{"formula": "4H-SiC", "case": "Li-for-C substitution (LiC), polytype 4H, site C(k), defect charge +3, Li off-site after relaxation, similar to interstitial + adjacent vacancy", "xc": "r2SCAN + T-matrix", "remark": "not checked against measurements; the defect's scattering is probably a little low; a weak resonance can come from the cell's size", "resonance frequency for phonon scattering [THz]": 3.5}